Computed values

According to r2SCAN meta-GGA, the 96 O atoms in amorphous InGaZnO4 (cooled at 3 K/ps) (defect-free, quenched sample 2) (remark: not checked against measurements; a learned potential made the glass) has a mean initial-state ΔEB(O 1s) for the 4 sites with 2 Ga + 1 Zn coordination (zero at the mean of all O sites) of -0.11 eV, a mean initial-state ΔEB(O 1s) for the 6 sites with 1 Ga + 2 Zn coordination (zero at the mean of all O sites) of -0.16 eV, a mean initial-state ΔEB(O 1s) for the 3 sites with 1 Ga + 3 Zn coordination (zero at the mean of all O sites) of 0.46 eV, a mean initial-state ΔEB(O 1s) for the 12 sites with 2 In + 1 Ga coordination (zero at the mean of all O sites) of -0.20 eV, a mean O 1s core-level binding-energy shift for the 7 sites with 2 In, 1 Ga and 1 Zn nearest neighbors (initial state, relative to the mean of all O sites) of -0.07 eV and a mean initial-state ΔEB(O 1s) for the 3 sites with 2 In + 1 Zn coordination (zero at the mean of all O sites) of -0.39 eV.
According to r2SCAN+rVV10, the etch step (*O)3Si(CH3) + HCl(g) → (*O)3SiCl + CH4(g) (HCl replacing CH3) on α-cristobalite SiO2(101) with 4.9 Si-CH3 per nm² (cell area 1.63 nm²) has a ZPE correction to the activation energy from the adsorbed state of 0.01 eV, a ΔE_ZPE of the transition state vs. separated reactants of 0.06 eV, a zero-point vibrational energy (ZPVE) correction to the pre-reaction adsorption energy of 0.05 eV and a zero-point correction ΔE_ZPE to the energy of reaction from isolated reactants to isolated products of 0.07 eV.